First-principles data

SiP (I4mm) by DFT-r2SCAN => resistivity–mean free path product in the basal plane 7.711 10⁻¹⁶ Ω m², c-axis resistivity scaling figure of merit (ρ_0λ) 60.88 10⁻¹⁶ Ω m²
ZrPtAg (I4mm), on the lattice of TiPtAg by DFT-HSE06 => lowest zone-center optical phonon frequency (negative if imaginary) 157.5 cm⁻¹
LiLaS₂ (R3̄m) by DFT-r2SCAN => formation energy -2.11 eV per atom
MnCoNiTl (F4̄3m), on the lattice of MnCoNiSn by DFT-HSE06 (remark: without LO-TO splitting) => highest optical phonon frequency at Γ 230 cm⁻¹
AgAuSn (R3̄m) by AM05 => average DOS within approximately ±0.2 eV of the Fermi level 0.291 states/eV per atom, energy relative to the F4̄3m phase -34.31 meV/atom
ordered Sr₀.₅Ca₀.₅Si₂ (I4̄m2) by DFT (LDA) => mean atomic volume 20.5 Å³/atom
LiAg₂BiCl₆ (R3) by DFT-r2SCAN => unit-cell edge length a 6.831 angstrom, c 18.16 angstrom, calculated density 4.373 g/cm3, mean nearest-neighbor separation 2.616 angstrom
Sc₃S₂ (R3̄m) by PET-OMat-S (machine-learned potential) => formation energy -1.50 eV per atom